First-principles data

Fe$_{4}$Si$_{5}$Ge$_{3}$ (C2, No. 5) / PBEsol / speed of sound (shear waves, polycrystal) 3.556 km s⁻¹ / Debye temperature from elastic constants 478.5 K